Simulation summary

Crystal; Symmetry; Theory; Fermi-level density of states D(EF) of the bulk crystal [states/(eV atom)]
Nb (niobium metal); No. 229; PBEsol on rescaled r2SCAN geometries; 1.44
Mo₂N (dimolybdenum nitride); No. 141; RPBE on rescaled r2SCAN geometries; 0.756
NbAs (niobium arsenide); No. 109; r2SCAN meta-GGA; 0.0452
Rh; Fm-3m; PBEsol + non-self-consistent spin-orbit coupling on rescaled r2SCAN geometries; 1.24
Pt (platinum); No. 225; PBEsol + non-self-consistent spin-orbit coupling; 1.74
TaN; P-6m2; RPBE on rescaled r2SCAN geometries; 0.0340
IrAl; No. 221; RPBE on rescaled r2SCAN geometries; 0.210
MoP (molybdenum phosphide); No. 187; PBEsol + non-self-consistent spin-orbit coupling on rescaled r2SCAN geometries; 0.385
Au; Fm-3m; r2SCAN meta-GGA; 0.270